Simulation summary

r2SCAN meta-GGA predicts that P trapped at a vacancy of C in TiC (space group Fm-3m) (P next to 6 Ti) has a closest P-Ti contact of 2.30 angstrom and an off-center displacement of P from the vacancy at the nearest ideal C site of 0.00 angstrom.